Simulation summary

Cu3 Na3 P2 S6 Se2 (P1)
functional: PBEsol+D3
remark: doubtful: it includes the strain energy of another functional's geometry
excess enthalpy over a mechanical mixture of P1 Na3Cu3P2S8 and P1 Na3Cu3P2Se8: -1.868 meV/atom

Cu3 Na3 P2 S1 Se7 (P1)
functional: PBEsol+D3
remark: doubtful: it includes the strain energy of another functional's geometry
excess enthalpy over a mechanical mixture of P1 Na3Cu3P2S8 and P1 Na3Cu3P2Se8: -5.165 meV/atom